Simulation summary

the breakup of the free negative ion CBr2⁻ into CBr⁻ and Br fragments was studied in ωB97M-V//ωB97X-D3(BJ) (remark: not checked against measurements), where its ΔE_diss(0 K) equals 3.06 eV.